Computed values

r2SCAN+rVV10 on rescaled PBEsol geometries run on Ir [Fm-3m], ledge along [001] on the (110)-oriented surface, no reconstruction, monolayer-high, from the (650) vicinal surface with 14.9 Å wide terraces (remark: rough, as it depends on the slab's thickness; such dipoles came out smaller than the few measured ones) finished: step dipole per period along the edge (positive values lower the work function) = 0.016 D
RPBE on rescaled PBEsol geometries run on Co [P63/mmc], ledge along [0001] on the (10-10)-oriented surface, monolayer-high step on the unreconstructed (4-1-30) vicinal surface, 8.6 Å wide terraces with closely spaced top two planes, edge termination second lowest in PBEsol energy, with 5-fold coordinated Co as its least coordinated atom (remark: such dipoles came out smaller than the few measured ones) finished: step dipole per period along the edge (positive values lower the work function) = 0.319 D
RPBE on rescaled PBEsol geometries run on Rh [Fm-3m], ledge along [001] on the (110)-oriented surface, no reconstruction, monolayer-high, from the (430) vicinal surface with 9.3 Å wide terraces (remark: rough, as it depends on the slab's thickness; such dipoles came out smaller than the few measured ones) finished: step dipole per period along the edge (positive values lower the work function) = 0.015 D
LDA on rescaled PBEsol geometries run on Ti [P63/mmc], close-packed step edges (alternating A/B) on the (0001) face, unreconstructed monolayer-high steps modeled by a (0 1 -1 11) vicinal slab with 13.8 Å terraces, mean value for the two steps that alternate (remark: such dipoles came out smaller than the few measured ones) finished: step dipole per period along the edge (positive values lower the work function) = 0.373 D
r2SCAN+rVV10 on rescaled PBEsol geometries run on TiN [Fm-3m], A step (close-packed, with a square microfacet) on the Ti-ended (111) surface, unreconstructed, one layer high, from the vicinal (112) surface with terraces 6.9 Å wide, lowest-energy edge termination in PBEsol at midway chemical potentials, whose least coordinated atom is N with 3 neighbours, with 1.3 more N atoms per period than the crystal and its terraces would have (remark: run without spin, though a magnetic state lies lower; such dipoles came out smaller than the few measured ones) finished: step dipole per period along the edge (positive values lower the work function) = 0.505 D